LiTaO3 (R3c), He migration by the interstitial mechanism, rhombohedral, charge 0
functional: HSE
3D migration barrier: 1.09 eV

ordered zinc-blende GeSi, Ni_i diffusion, q = 0
functional: HSE
3D migration barrier: 0.39 eV

Sr2PdZrO6 (P21/c), O migration by the vacancy mechanism, charge: -2, path: the easiest
functional: HSE06 on a learned potential's paths
migration energy barrier: 0.98 eV

zinc-blende SZn, Sb_i diffusion, q = -1
functional: RPA+ on HSE06's orbitals
remark: In r2SCAN a form with the displaced host atom further from the guest, or the host further rearranged, lies up to 0.2 eV below the lowest compact form; this method missed its lab check
3D migration barrier: 0.46 eV

cubic Mn2O7Sc2 (Fd-3m, No. 227), V_O migration, ion charge: -2, path: the easiest
functional: r2SCAN+U on a learned potential's paths
migration energy barrier: 0.79 eV

CdTe, Pd migration by the interstitial mechanism, zinc-blende, charge 0
functional: r²SCAN
remark: this method missed its lab check
3D migration barrier: 0.31 eV

D019 Ni3Zr (P63/mmc, No. 194), Ni_i diffusion, path: the easiest
functional: r2SCAN on a learned potential's paths
migration energy barrier: 0.34 eV

hexagonal La2O3, Na_i diffusion, q = +1
functional: r²SCAN
(0 0 1) in-plane migration barrier: 1.58 eV
upper bound on the 3D migration barrier: 2.82 eV